DFT results

[DFT (r2SCAN)] HfSiO4 (hafnium silicate) in I41/amd, B_Si-F_O pair, charge 0, Cs symmetry, local vibrational mode: the 3rd highest of 3, in a phonon gap (remark: its lab check passed, but had no case like this): harmonic wavenumber = 723 cm-1, harmonic wavenumber (¹⁰B in place of ¹¹B at the defect's B) = 740 cm-1, harmonic wavenumber (¹⁸O in place of ¹⁶O at an O 1.39 Å from the defect's B) = 715 cm-1
[r2SCAN+rVV10] H-covered Ge(001)-2×1, band of the wag of GeH2 bonded to two Ge (mixed with the twist of GeH2 bonded to two Ge; 2 modes per cell) at the reacting site before the step H* + H* → H2(g) (with both atoms from the first of two neighbouring top atoms that aren't dimerised (GeH-H and GeH-H); each site atom also has an outer H), 2.6 nm² cell: harmonic wavenumber (intensity-weighted mean) = 584 cm-1, harmonic wavenumber with D in place of H = 419 cm-1
[DFT (r2SCAN)] Si (silicon), N_Si-F_i pair, charge 0, C1 but nearly Cs symmetry, local vibrational mode: the 3rd highest of 3: harmonic wavenumber = 672 cm-1, harmonic wavenumber (64-site cell, one k-point) = 665 cm-1, harmonic wavenumber (¹⁵N in place of ¹⁴N at the defect's N) = 654 cm-1, harmonic wavenumber (³⁰Si in place of ²⁸Si at a Si 1.84 Å from the defect's N) = 670 cm-1
[rev-vdW-DF2] OH-terminated α-cristobalite SiO2(101) with 4.9 single Si-OH groups per nm², band of the antisymmetric C-H stretch of CH3 bonded to N (the 2nd highest in wavenumber of 3 such; one mode per cell) at the reacting site after the step O-H* + Mo(NtBu)2(NMe2)2 → O-Mo(NtBu)2(NMe2)* + HNMe2, slab model with a cell area of 1.6 nm² (remark: such values missed their lab check in r2SCAN+rVV10; the product may have lower forms): harmonic wavenumber = 3001 cm-1